DFT results

[LAK on r2SCAN geometries] low-density a-InGaZnO4 (ρ = 4.75 g/cm³), Ga atom (neighbours O at 1.84, 1.85, 1.85 and 1.91 Å; nearest metal Ga at 3.06 Å; 4.77 Å from the defect) at an O vacancy (charge +1; the missing O was bonded to 1 In and 1 Ga; nearest metals Ga at 1.9 Å, In at 1.9 Å, In at 3.2 Å, Zn at 3.5 Å and Zn at 3.9 Å) (remark: not checked against measurements; a learned potential made the glass; the isotropic part lacks core polarization; this form is never the stable one in HSE06): Ga-69 isotropic HFCC = 17.2 MHz, smallest-magnitude principal value of the ⁶⁹Ga hyperfine tensor = 14.5 MHz, intermediate-magnitude ⁶⁹Ga A-tensor principal component = 14.7 MHz, ⁶⁹Ga HFC tensor principal value of greatest magnitude = 22.3 MHz
[ωB97M-V/SMD//B3LYP-D4] Ge(OH)3-GeH3 + HF reaction in water (Ge-Ge cleavage, Ge cluster model), extra explicit waters: 3, etchant: 1 M, mechanism: associative (remark: this method missed its lab check; in ωB97M-V/SMD it lies below a neighboring minimum, so is no barrier from that side): Gibbs free energy of the first transition state (Ge-F bond formation and H transfer) relative to the separated reactants at 25 °C = 43.7 kJ mol⁻¹, Gibbs free energy of TS2 (Ge–Ge bond cleavage) relative to the separated reactants at 25 °C = 155.7 kJ mol⁻¹, ΔG‡ for H transfer via TS3 measured from the separated reactants at 25 °C = 143.5 kJ mol⁻¹
[HSE] rhombohedral antimony tritelluride, Hf_Sb center: nearest-neighbor Hf-Te distance (charge state +1) = 2.89 angstrom, off-center displacement of Hf (charge state +1) = 0.21 angstrom
[HSE] wurtzite AlN doped with Zr (6.25% of cation sites), charge-compensated by cation vacancies (2.08% of cation sites), zero external stress, random alloy modelled by one Al44Zr3N48 SQS: longitudinal wave velocity along the c axis at constant electric displacement = 10.16 km/s
[LC-ωPBE-D3(BJ)/SMD//B3LYP-D4 with no outer waters] reaction [YCl(H2O)7]²⁺(aq) + Cl⁻(aq) ⇌ [YCl2(H2O)6]⁺(aq) + H2O (remark: the same calculation in ωB97M-V/SMD missed its lab check; the method's mean absolute error on like measurements is 8.8 log units): log₁₀ K_bind (25 °C) = 5.5
[ωB97M-V//r2SCAN+rVV10] amorphous SiO2 with 4.1×10¹⁴ OH/cm², reaction [C2H3O2]* + Ru(EtCp)2 → EtCp* + [C2H3O2]Ru(EtCp) (Ru(EtCp)2 = bis(ethylcyclopentadienyl)ruthenium) at a full inhibitor layer of acetic acid (bound by AcOH + OH* → C2H3O2* + H2O; 3.4 per nm²), less one molecule per cell,, 1.45 nm² periodic slab model (remark: not checked against measurements; from a constrained structure, not a true saddle; one patch of a glass that a learned potential made; the slab has a lower form): ETS relative to the separated reactants = 2.32 eV, barrier height measured from the adsorbed state = 3.17 eV
[r2SCAN+rVV10] wurtzite-type GaN with ytterbium substituted on 16.7% of the cation sites, stress-free, single Ga40Yb8N48 special quasirandom structure, collective polarization reversal through the hexagonal-BN-like intermediate (remark: this method missed its lab check; real films switch at far lower fields): forward intrinsic coercive field (maximum-slope estimate from the switching path) = 30.7 MV/cm, Ec,int from the path's maximum slope, backward direction = 30.7 MV/cm
[r2SCAN on HSE06 geometries] wurtzite GaN (space group P63mc), F on N's site next to a vacancy of Ga, charge +1, spin 1, about Cs symmetry, nucleus: Ga with 4 N at 1.92 to 1.95 Å, 1.92 Å from the atom with the most spin, mean of 2 alike (remark: the ground state is unsure): ⁶⁹Ga quadrupole coupling constant = -9.28 MHz, Voronoi spin population of the atom = -0.006 electrons
[RPBE ΔSCF on r2SCAN+rVV10 geometries] bare Ir(111) surface, F atom (in F5Mo; bonded to Mo, and to Ir of the surface; one of 2 alike) of the adsorbed product of the step MoF6 → MoF5* + F*, coverage = 0.98/nm2 (remark: its lab check passed, but had no case like this; the product may have lower forms): EB(F 1s) (EF = 0, calibrated to one experimental line) = 683.02 eV
[r2SCAN+rVV10] hydroxylated monoclinic HfO2(-111) with 2.3×10¹⁴ cm⁻² terminal and 2.3×10¹⁴ cm⁻² bridging OH groups, reaction O-Hf(MeCp)2(OMe)* + H2O → O-Hf(MeCp)2(OH)* + MeOH (co-reactant's ligand exchange; following O-H* + Hf(MeCp)2Me(OMe) → O-Hf(MeCp)2(OMe)* + CH4; the grafted Hf is bonded to one O of the surface), 1.31 nm² simulation cell: ΔZPE‡ (transition state minus adsorbed state) = -0.06 eV, zero-point vibrational contribution to the energy of the activated complex, relative to the separated reactants = 0.08 eV, change in zero-point energy on adsorption, before reaction = 0.14 eV, ΔE_ZPE of the overall reaction, from separated reactants to separated products = 0.04 eV
[PBE0-D3(BJ)//ωB97X-D3(BJ)] gas-phase dissociation Hdmpd → (CH3)2CCHC(CH2)2 + H, parent molecule: 2,4-dimethyl-1,3-pentadiene (remark: not checked against measurements): BDE at 0 K = 3.60 eV
[r²SCAN] monoclinic (P21/c) ZrO2 with Ce on 6.25% of the cation sites, clamped to the polar phase's (001) plane at +1% biaxial strain, in its own lowest orientation, one quasi-random Zr30Ce2O64 cell (remark: not checked against measurements): shortest lattice parameter of the pseudocubic cell = 5.149 angstrom, median of the three pseudocubic lattice parameters = 5.292 angstrom, pseudocubic long-axis length = 5.358 angstrom
[PBE0-D3(BJ) on r2SCAN+rVV10 geometries] non-crystalline Si3N4, one He atom, passing through a ring of 5 Si and 5 N at one periodic cell's bottleneck, centred 1.91 Å from the nearest atom of the undisturbed structure, closest contact 2.10 Å between He of the gas and N of the glass (remark: not checked against measurements; a learned potential made the glass): overall permeation barrier along the optimal minimum-energy path (MEP) through the glass, referenced to the isolated gas species = 1.43 eV, overall diffusion barrier along the optimal minimum-energy path (MEP) through the glass, referenced to the lowest-energy site = 1.37 eV
[HSE06 on r2SCAN geometries] a-InGaZnO (In:Ga:Zn = 1:1:4), O atom (bonded to 1 In and 3 Zn; 2.93 Å from the defect) at an O vacancy (charge 0; the missing O was bonded to 2 In and 2 Zn; nearest metals In at 1.8 Å, In at 2.2 Å, Zn at 2.4 Å, Zn at 3.0 Å and Zn at 3.4 Å) (remark: such values missed their lab check; a learned potential made the glass; it may ionize in a larger cell): ¹⁷O quadrupolar coupling constant C_Q = 2.12 MHz
[r2SCAN+rVV10] coherently strained W film on a WSe2 monolayer, 1 ML coverage (remark: a form with a torn or sheared substrate is lower): work function = 4.77 eV, nearest-neighbour distance between first-layer atoms and substrate Se atoms = 2.46 angstrom, average Bader charge of the first-layer atoms = 0.46 e, size of the outermost atomic layer's Hirshfeld spin moment, per atom = 0.28 μB, Ed − EF of the surface layer = -0.32 eV
[LDA on r2SCAN+rVV10 geometries] 180° domain wall on the (10-10) plane in wurtzite AlN, zigzag polarity-inversion boundary (IDB*), +5% strain along both axes perpendicular to the polar axis (remark: not checked against measurements): domain wall energy = 196.2 mJ/m², areal energy barrier for rigid domain-wall motion by one step = 265.8 mJ/m²